DFT results

r²SCAN+rVV10 gives the (001) surface of Rb5SnO3 (C2/m) a surface energy of 0.1 J/m^2. r2SCAN gives the (011) surface of NdCu2O4 (C2/c) (remark: may be polar) a surface energy of 1.5 J/m^2. r2SCAN gives the (102) surface of Ti2TcBe (P4/mmm, no. 123) a surface energy of 2.5 J/m^2. r2SCAN predicts that the (010) surface of InV2O5 (Cmcm, no. 63) has a surface energy of 1.1 J/m^2. r²SCAN+rVV10 predicts that the (10-14) surface of potassium nitrate (R-3c, no. 167) has a surface energy of 0.1 J/m^2. r2SCAN predicts that the (0001) surface of Ta4PtC3 (P63/mmc, no. 194) has a surface energy of 2.2 J/m^2. r2SCAN gives the (110) surface of Hf2NiRuSb2 (I-42d, no. 122) (NM calculation) a surface energy of 1.8 J/m^2. r²SCAN+rVV10 predicts that the (010) surface of La2SnS5 (Pbam, no. 55) has a surface energy of 0.6 J/m^2. r²SCAN+rVV10 predicts that the (0001) surface of TiNb3S6 (P63/mcm) has a surface energy of 1.2 J/m^2. r2SCAN predicts that the (11-21) surface of LaNiIn (P-62m, no. 189) (alternative termination, non-spin-polarized) has a surface energy of 1.0 J/m^2. r2SCAN predicts that the (10-10) surface of Sc15VRu8OsPt7 (R3m) has a surface energy of 2.1 J/m^2. r2SCAN predicts that the (0001) surface of K3Ti8O8N4 (P-3m1, no. 164) has a surface energy of 0.4 J/m^2. r2SCAN gives the (100) surface of In2Ti2O7 (Fd-3m, no. 227) (remark: perhaps lowered by a distortion) a surface energy of 1.1 J/m^2. r2SCAN predicts that the (110) surface of pyrochlore Tl2Pt2O7 has a surface energy of 1.8 J/m^2. r²SCAN+rVV10 gives the (103) surface of LaAgSb2 (P4/nmm, no. 129) a surface energy of 1.0 J/m^2. r2SCAN predicts that the (20-21) surface of Ag3CdAl2 (P-6m2, no. 187) has a surface energy of 0.8 J/m^2. r2SCAN predicts that the (13-41) surface of Ac3AsSe3 (R3c) has a surface energy of 0.8 J/m^2. r2SCAN predicts that the (0001) surface of Cu15O8 (R-3m, no. 166) has a surface energy of 0.7 J/m^2. r2SCAN predicts that the (100) surface of Ba3Mg4Si4 (Immm, no. 71) has a surface energy of 0.7 J/m^2. r2SCAN predicts that the (10-13) surface of LaRuInH2 (P63/mmc, no. 194) has a surface energy of 1.0 J/m^2. PBEsol gives the (13-1) surface of Nb6O (C2/m, no. 12) a surface energy of 2.5 J/m^2. r2SCAN predicts that the (100) surface of TlBi7In3IrTa4O28 (P1, no. 1) (remark: may be polar) has a surface energy of 0.9 J/m^2. r2SCAN predicts that the (131) surface of CuAl3PN5 (C2221) (remark: may be polar) has a surface energy of 2.6 J/m^2. r2SCAN predicts that the (116) surface of NdNi2Ge2 (I4/mmm) (no spin) has a surface energy of 1.3 J/m^2. r2SCAN gives the (130) surface of Ta15C14 (Immm, no. 71) a surface energy of 1.7 J/m^2. r2SCAN predicts that the (10-12) surface of BiGaTeO6 (P-31c, no. 163) has a surface energy of 0.8 J/m^2. r2SCAN gives the (111) surface of Sc2CoRu (Fm-3m, no. 225) a surface energy of 1.9 J/m^2. r²SCAN+rVV10 predicts that the (110) surface of Mg2TiSnAs4 (I-42m, no. 121) has a surface energy of 0.7 J/m^2. r2SCAN predicts that the (100) surface of Sr2Pa3Hf5N10 (C2/m, no. 12) has a surface energy of 0.7 J/m^2. r2SCAN predicts that the (1-10) surface of Li4Cu2SbAsS8 (P1, no. 1) has a surface energy of 0.2 J/m^2. r2SCAN predicts that the (10-10) surface of Hf10Ga7 (P-31m, no. 162) has a surface energy of 1.9 J/m^2. r2SCAN predicts that the (100) surface of La6Cu5Sb8 (P2221, no. 17) has a surface energy of 0.9 J/m^2.